We ran ωB97X-D3(BJ) on gaseous NbCl5(py) (name: pentachloro(pyridine)niobium) and found that its Hirshfeld partial charge on niobium is 0.71 e, its lowest Hirshfeld (stockholder) charge at any one chlorine centre is -0.20 e, its highest net charge on an individual chlorine atom from Hirshfeld population analysis is -0.13 e and its Hirshfeld partial charge on the C5H5N ligand is 0.22 e.